Task: estimate the DFT (PBE) result for Na2Hg (space group I4/mcm).
Answer: volumetric mass density 4.497 g/cm³, mean NN distance 3.209 Å, length of lattice vector a 7.605 Å, c 6.297 Å and average nearest-neighbor distance at the 10-coordinate Hg site 3.221 Å

Q: What does r2SCAN meta-GGA give for Mo8N5 (space group P-4m2)?
A: The volumetric mass density is 9.264 g/cm³, the mean NN distance is 2.107 Å, the length of lattice vector a is 4.199 Å, the c is 8.514 Å and the mean first-shell distance at the Mo site is 2.135 Å.

Q: What does DFT (PBEsol) give for TiNi2Ag (space group Fm-3m)?
A: The volumetric mass density is 8.695 g/cm³, the mean NN distance is 2.568 Å, the length of lattice vector a is 5.931 Å and the average nearest-neighbor distance at the 8-coordinate Ag site is 2.568 Å.

Task: estimate the r2SCAN meta-GGA result for NbTaTi6Si8 (space group Pmm2).
Answer: volumetric mass density 5.511 g/cm³, mean NN distance 2.596 Å, length of lattice vector a 3.577 Å, lattice constant b 7.563 Å, c 8.752 Å and average nearest-neighbor distance at the 12-coordinate Nb site 2.794 Å